Simulation summary

monoclinic ZnCdAs2O7 (Cc, #9) was studied in MS-PBEl (remark: doubtful: it includes the strain energy of another functional's geometry), where its alloy formation enthalpy from the C2/c parent compounds Zn2As2O7 and Cd2As2O7 equals 12.99 meV per atom. monoclinic ZnCd3As4O14 (C2, #5) was studied in WC (remark: doubtful: it includes the strain energy of another functional's geometry), where its alloy formation enthalpy from the C2/c parent compounds Zn2As2O7 and Cd2As2O7 equals -4.243 meV per atom.